Crystal	Symmetry	System	Theory	Remark	Result
O5 Ta2	Cm	F_O center, 4b site (0.43, 0.27, 0.38), under growth conditions most favorable to the defect	r2SCAN with HSE06 band edges	further charges may be stable	formation energy (EF = Eg/2) 0.42 eV
Sc3.875As0.125C3	I-43d	random solid solution	DFT-r2SCAN	-	atomic volume 13.3 Å³ per atom